Calculated properties

crystal; space group; case; method; result; observed
B2 CuPd; Pm-3m, cubic; (001) biaxial strain, ε = +1%; AM05; lowest zone-center optical phonon frequency (negative if imaginary) 218.6 cm-1; -
O4 Sb1 Sc1; I41/amd, tetragonal; constrained to the ScPO4 lattice; PBEsol; "lowest zone-center optical phonon frequency (negative if imaginary) -223.9 cm-1; average ε∞ 4.776; static refractive index n(0) averaged over directions 2.185; refractive index difference ne − no 0.235"; -
α-yttrium; -; -; PET-OMat-S (machine-learned potential); lowest zone-center optical phonon frequency (negative if imaginary) 77.23 cm-1; -
Fe1 Ni1 Pt1; Imm2, orthorhombic; -; MACE-MPA-0 (machine-learned potential); lowest zone-center optical phonon frequency (negative if imaginary) 128.3 cm-1; -
wurtzite indium monoantimonide; -; (11-20) biaxial strain, ε = -1%; revPBE+D3(BJ); lowest zone-center optical phonon frequency (negative if imaginary) 19.56 cm-1; -
wurtzite indium monophosphide; -; -1.6% uniaxial deformation along [1-100]; PBE; lowest zone-center optical phonon frequency (negative if imaginary) 46.73 cm-1; -
wurtzite SiGe; -; -; PBE; lowest zone-center optical phonon frequency (negative if imaginary) 67.61 cm-1; -
cubic perovskite lead metastannate; -; -; PBE; "lowest zone-center optical phonon frequency (negative if imaginary) -111.0 cm-1; average ε∞ 6.253; static refractive index n(0) averaged over directions 2.501; refractive index difference ne − no 0.000"; -
BaSr2Nb3O9; P-3m1; -; SevenNet-0 (machine-learned potential); lowest zone-center optical phonon frequency (negative if imaginary) 57.14 cm-1; -
As1 K4 P1 Zn1; R3m, rhombohedral; -; PBE; lowest zone-center optical phonon frequency (negative if imaginary) 43.48 cm-1; -
Co12 Nb3 Ta1; P4/mmm, tetragonal; -; PET-OMat-S (machine-learned potential); lowest zone-center optical phonon frequency (negative if imaginary) 124.4 cm-1; -
MgSnN2; P-4m2; -; PET-OMat-S (machine-learned potential); lowest zone-center optical phonon frequency (negative if imaginary) 192.2 cm-1; -
Fe3 Sn1; Pm-3m, cubic; -; PBE; lowest zone-center optical phonon frequency (negative if imaginary) 119.9 cm-1; -
Ga1 In1 N2; Cm, monoclinic; -; r2SCAN; lowest zone-center optical phonon frequency (negative if imaginary) 90.56 cm-1; -
F3 Li1 Zn1; Pm-3m, cubic; -; r2SCAN; "lowest zone-center optical phonon frequency (negative if imaginary) -195.2 cm-1; average ε∞ 3.155; static refractive index n(0) averaged over directions 1.776; refractive index difference ne − no 0.000"; -
cadmium metastannate; R32, rhombohedral; -; PBE+D3; lowest zone-center optical phonon frequency (negative if imaginary) 92.12 cm-1; -
Cl4 In1 Li1; R-3m, rhombohedral; 2 GPa; PET-OMAD-S (machine-learned potential); lowest zone-center optical phonon frequency (negative if imaginary) -81.61 cm-1; -
F12 K4 Mo1 Pt1; R-3m, rhombohedral; -; PET-OMat-S (machine-learned potential); lowest zone-center optical phonon frequency (negative if imaginary) -60.66 cm-1; -
Nb1 P1 S4; I-4, tetragonal; (001) biaxial strain, ε = -2%; PBEsol; lowest zone-center optical phonon frequency (negative if imaginary) 100.3 cm-1; -
elemental bismuth; P4/nmm, tetragonal; 3 GPa; PBE; lowest zone-center optical phonon frequency (negative if imaginary) 31.81 cm-1; -
Al2 C1 S1; R3m, rhombohedral; +2% uniaxial deformation along [11-20], cell otherwise fixed; PET-OMAD-S (machine-learned potential); lowest zone-center optical phonon frequency (negative if imaginary) 141.1 cm-1; -
body-centered tetragonal zinc monoxide; -; -; PBE; lowest zone-center optical phonon frequency (negative if imaginary) 54.38 cm-1; -
TaWCN; P3m1; -; PET-OMat-S (machine-learned potential); lowest zone-center optical phonon frequency (negative if imaginary) 152.9 cm-1; -
tantalum(V) oxide; Cmmm, orthorhombic; -; PBEsol; "lowest zone-center optical phonon frequency (negative if imaginary) 10.25 cm-1; average ε∞ 5.492"; Ta2O5 (phase not stated): electronic permittivity = 4.84 (from refractive index squared)
Hf3 N8 Si3; R3, rhombohedral; -; PET-OMat-S+D3(BJ) (machine-learned potential); lowest zone-center optical phonon frequency (negative if imaginary) 82.26 cm-1; -
stannite copper cadmium tin selenide; I-42m, tetragonal; (001) biaxial strain, ε = -2.4%; PET-OMAD-S (machine-learned potential); lowest zone-center optical phonon frequency (negative if imaginary) 44.55 cm-1; -
Mg1 O2 Zn1; P-4m2, tetragonal; -; PBEsol; "lowest zone-center optical phonon frequency (negative if imaginary) 181.2 cm-1; average ε∞ 3.798; static refractive index n(0) averaged over directions 1.949"; -
Hg1 Mg1 S2; P63mc, hexagonal; -; LDA; lowest zone-center optical phonon frequency (negative if imaginary) 23.33 cm-1; -
Co1 La1 Pd1 Si2; I-4m2, tetragonal; -; PET-OMat-S (machine-learned potential); lowest zone-center optical phonon frequency (negative if imaginary) 125.5 cm-1; -
dibismuth tritelluride; -; 2D sheet, biaxial in-plane strain ε = +2.25%; PBE+D4; lowest zone-center optical phonon frequency (negative if imaginary) 37.43 cm-1; -
Al2 B2 P1 Sb3; P-6m2, hexagonal; -; PBE+D3(BJ); lowest zone-center optical phonon frequency (negative if imaginary) -401.9 cm-1; -
CuAu-ordered InGaSb2; -; -1.6% uniaxial deformation along [100]; PBEsol; lowest zone-center optical phonon frequency (negative if imaginary) 40.63 cm-1; -